Simulation summary

PBEsol run on In4BiS3 [I4/mmm, no. 139], at 1.5 GPa finished: mean density of states in a window of roughly ±0.2 eV centred on E_F = 0.359 states/eV per atom
LDA (VWN) run on Co2NiAl [Fm-3m, no. 225], +1.6% uniaxial strain along [111] finished: mean density of states in a window of roughly ±0.2 eV centred on E_F = 1.095 states/eV per atom, average band velocity magnitude at E_F = 1.900 10⁵ m/s, spin polarisation near the Fermi level = -59.50 %, maximum spin magnetic moment on a single atom = 0.921 Bohr magnetons
OFR2 run on Nb2Co3Al [P4/mmm] finished: mean density of states in a window of roughly ±0.2 eV centred on E_F = 0.863 states/eV per atom
PBEsol run on Mg2Ni2Al [Immm, no. 71], +4.5% shear strain between [001] and [100] finished: mean density of states in a window of roughly ±0.2 eV centred on E_F = 0.441 states/eV per atom, strain energy E_s = 4.602 meV per atom, stress in shear = 2.160 GPa
HSE06 run on TiGe3 [Cmcm, no. 63], on the lattice of ScGe3 (remark: doubtful: the k-mesh, or the interpolation on it, may be too coarse) finished: mean density of states in a window of roughly ±0.2 eV centred on E_F = 0.395 states/eV per atom
AM05 run on Ba3Ga2Ge2 [Immm, no. 71] finished: mean density of states in a window of roughly ±0.2 eV centred on E_F = 0.415 states/eV per atom
rev-vdW-DF2 run on Ag2MoBr6 [R-3, no. 148], +1% uniaxial strain along [11-20] finished: mean density of states in a window of roughly ±0.2 eV centred on E_F = 0.521 states/eV per atom, spin polarisation near the Fermi level = 99.87 %, maximum spin magnetic moment on a single atom = 1.775 Bohr magnetons, strain energy E_s = 0.183 meV per atom, uniaxial stress σ (positive in tension) = 0.255 GPa
vdW-DF3-opt1 run on GeSe2 [P6_3/mmc, no. 194] finished: mean density of states in a window of roughly ±0.2 eV centred on E_F = 0.510 states/eV per atom, ΔE relative to P41212 = 182.7 meV per atom